DFT results

* Cm6ZrO12 (R-3): r²SCAN energy of formation -3.43 eV per atom